{"formula": "α-GeTe", "xc": "r2SCAN+D4", "crystal density [g/cm³]": 5.94, "decomposition energy ΔEd (compound minus competing phases) [meV atom⁻¹]": 20, "experiment": "density = 6.14 g/cm³"}
{"formula": "Ba2YGaTe5", "sg": "Cmc21, orthorhombic", "xc": "r2SCAN+rVV10", "net magnetic moment μ [μ_B/atom]": 0.00}
{"formula": "cubic perovskite BaNbO3", "sg": "Pm-3m", "xc": "r²SCAN", "λep⟨(ħω)²⟩ [meV²]": 474, "logarithmic average phonon frequency ω_log in r2SCAN, including any spin-orbit correction [meV]": 38.2}
{"formula": "(5 1 -2)-oriented AgCdInS3 surface", "sg": "Cm, monoclinic", "xc": "r²SCAN", "surface energy σ [J/m²]": 0.45}
{"formula": "(0 1 7)-oriented Cu6Ag surface", "sg": "Immm, orthorhombic", "xc": "r²SCAN", "surface energy σ [J/m²]": 1.43}
{"formula": "1T-VSe2", "xc": "r2SCAN+rVV10", "crystal density [g/cm³]": 5.63, "decomposition energy ΔEd (compound minus competing phases) [meV atom⁻¹]": 11, "cohesive energy of the solid [eV/atom]": 4.29, "DOS at EF [per eV per atom]": 0.45}
{"formula": "Ca2VO3", "sg": "C2/m, monoclinic", "case": "temperature: 300", "xc": "r2SCAN+U", "remark": "without scattering by spins", "largest eigenvalue of κ_lat (r2SCAN+U, phonon BTE, T = 300 K) [W m-1 K-1]": 22.20, "average lattice thermal conductivity of the isotopically pure crystal at room temperature (BTE, r2SCAN+U) [W m-1 K-1]": 21.07, "κph,a (300 K, r2SCAN+U BTE) [W m-1 K-1]": 21.95, "r2SCAN+U phonon thermal conductivity in the b direction at room temperature from the Boltzmann transport equation [W m-1 K-1]": 20.33, "c-axis lattice thermal conductivity at room temperature from the Boltzmann transport equation with r2SCAN+U [W m-1 K-1]": 20.68}
{"formula": "IrAl3", "sg": "P63/mmc, hexagonal", "xc": "r2SCAN, with independent particles", "extinction coefficient k of the film at 193 nm": 2.98, "thin-film refractive index (n) at λ = 193 nm": 2.32, "thickness giving an optical density (OD) of 3 at a wavelength of 193 nm [nm]": 34}
{"formula": "Tl2SeBr6", "sg": "I4/m, tetragonal", "xc": "HSEsol, of the electrons alone, at long wavelengths", "double refraction": 0.000, "real part of the refractive index": 2.337}
{"formula": "SrSn3S4", "sg": "Pm, monoclinic", "case": "start: r²SCAN", "xc": "GW (G0W0@r2SCAN)", "computed energy gap [eV]": 1.43}
{"formula": "BaMnGaF7", "sg": "C2/c, monoclinic", "xc": "r2SCAN+U", "crystal density [g/cm³]": 4.92, "decomposition energy ΔEd (compound minus competing phases) [meV atom⁻¹]": -4}
{"formula": "(0001)-oriented Mn2Pd4AlSn surface", "sg": "R-3m, rhombohedral", "xc": "r²SCAN", "E_vac − EF [eV]": 4.71}
{"formula": "NbPd7", "sg": "I4/mmm", "case": "(112) surface", "xc": "r²SCAN", "E_vac − EF [eV]": 4.71}
{"formula": "CaPrSi3", "sg": "Cmcm, orthorhombic", "xc": "r²SCAN", "remark": "4f moments left out", "net magnetic moment μ [μ_B/atom]": 0.00}
{"formula": "Li2HgSnSe4", "sg": "I-42m, tetragonal", "xc": "HSE", "computed energy gap [eV]": 1.78, "experiment": "Li2HgSnSe4 (Pmn21): band gap = 1.93 eV (single crystal)"}
{"formula": "Sc6GeS3", "sg": "C2/m", "case": "spin-orbit: if heavy", "xc": "r²SCAN", "electrical resistivity due to phonon scattering at room temperature in the direction of highest conductivity (r²SCAN plus any spin-orbit coupling correction) [μΩ·cm]": 38.12, "ratio of worst-direction to best-direction resistivity in r2SCAN, after any SOC correction": 1.48, "Ziman resistivity ρe-ph at T = 77 K (r²SCAN plus SOC correction, if any) [μΩ·cm]": 5.44, "r2SCAN phonon-limited temperature coefficient of resistivity α at room temperature with any correction for spin-orbit coupling [% per K]": 0.380, "electron transport relaxation time τtr at room temperature (Drude model, r2SCAN, incl. any SOC correction) [fs]": 13.7, "plasma energy ħω_p (r2SCAN) [eV]": 2.86}
{"formula": "Mg2HgSeS2", "sg": "Cmc21, orthorhombic", "xc": "DD-RSH-CAM with spin-orbit coupling", "computed DD-RSH-CAM Eg(min. direct) − Eg(fundamental) [eV]": 0.00}
{"formula": "(11-20)-oriented beta-Si3N4 surface", "xc": "r2SCAN+rVV10", "surface energy σ [J/m²]": 2.36, "experiment": "Si3N4 (phase not stated): mean surface energy = 1.8 J/m² (clean powder)"}
{"formula": "Ba5Al9", "sg": "R-3m, rhombohedral", "xc": "r2SCAN, from the optical spectrum", "plasma frequency of the conduction electrons [eV]": 2.93}
{"formula": "Bi6SeO12", "sg": "R-3, rhombohedral", "xc": "r2SCAN+rVV10", "crystal density [g/cm³]": 8.97, "decomposition energy ΔEd (compound minus competing phases) [meV atom⁻¹]": 89, "cohesive energy of the solid [eV/atom]": 3.90}
{"formula": "Mg4CdSe5", "sg": "Cmc21", "xc": "r2SCAN+rVV10", "average volume per atom [Å³ per atom]": 26.5}
{"formula": "PdAs2", "sg": "Pa-3, cubic", "xc": "PBEsol with the coupling to phonons", "electronic specific heat coefficient γ [mJ/(mol K²)]": 1.32}
{"formula": "CaSn2O4", "sg": "Imma, orthorhombic", "xc": "G0W0 with the Bethe-Salpeter equation (from r2SCAN)", "lowest direct exciton energy (G0W0+BSE) [eV]": 2.75, "computed Eb of the optical-gap exciton [eV]": 0.43}
{"formula": "Mg2Ge2As3P", "sg": "C2", "case": "(101) surface", "xc": "r2SCAN+rVV10", "surface energy σ [J/m²]": 0.84}